ordered Hf0.2Ti0.8S2 (space group No. 164) was studied in r2SCAN+D3(BJ), where its calculated band-gap energy equals 0.32 eV.
Within HSE06 hybrid DFT, Cd2GeP4Sn (space group No. 39) is found to have a calculated band-gap energy of 0.89 eV.
CsNpAgS3 (space group Cmcm) (+3.6% biaxial strain in the (001) plane) was studied in DFT-LDA, where its calculated band-gap energy equals 0.00 eV.
LiS3Ta (space group No. 62) (ε_biax = +3% in the (010) plane) was studied in GW (G0W0 from r2SCAN), where its calculated band-gap energy equals 1.99 eV.